Rh(CH2CHCH2)3(a) → Rh(CH2CHCH2)2(a) + CH2CHCH2(a) on the rhodium (211) surface was studied in RPBE//rev-vdW-DF2 (remark: it probably has a faster way to split; DFT didn't follow the whole path), where its reaction barrier measured from the adsorbed reactant equals 0.31 eV and its transition-state energy referenced to the vapour-phase reactant equals -1.38 eV. Within RPBE//rev-vdW-DF2, the reaction RuO4* → RuO3* + O* on Ru(0001) precovered with 11.8 Si per nm² (1.02 nm² cell) (remark: it may split as it lands; the layer has a lower arrangement that the search missed; the barrier may be too high, as the path starts above the reactants' lowest state; the saddle has no imaginary mode on a rigid slab; the surface itself rearranges; the layer rearranges into a lower form than its reference) is found to have a reaction barrier measured from the adsorbed reactant of 0.24 eV. Within r²SCAN+rVV10//rev-vdW-DF2, BH2OC(CH3)(CHC(CH3)(O))* → BHOC(CH3)(CHC(CH3)(O))* + H* on Mo(321) (remark: the same calculation in rev-vdW-DF2 missed its lab check) is found to have a reaction barrier measured from the adsorbed reactant of 0.21 eV and a transition-state energy referenced to the vapour-phase reactant of -3.83 eV. Within r²SCAN+rVV10//rev-vdW-DF2, the splitting of adsorbed CH3I into adsorbed CH3 and one iodine adatom on the silicon-terminated (10-11) plane of hexagonal MoSi2 (remark: the same calculation in rev-vdW-DF2 missed its lab check) is found to have a reaction barrier measured from the adsorbed reactant of 0.66 eV and a transition-state energy referenced to the vapour-phase reactant of 0.14 eV. Within rev-vdW-DF2, the reaction CH2CHCCH2* → CH2CHCCH* + H* on Ir(211) (remark: this method missed its lab check) is found to have a reaction barrier measured from the adsorbed reactant of 0.51 eV. Within RPBE//rev-vdW-DF2, the reaction SiFI2* → SiFI* + I* on Si/Ti-terminated C54-TiSi2(131) (axes a < b < c) (remark: the barrier may be far too high, as the path may not begin at the reactant's lowest pose) is found to have a reaction barrier measured from the adsorbed reactant of 0.22 eV.